When Y3LuSi4 (No. 8) is calculated with r²SCAN, the average bond length from Y to its 7 closest atoms is 2.993 Å and the average bond length from Lu to its 7 closest atoms is 2.982 Å.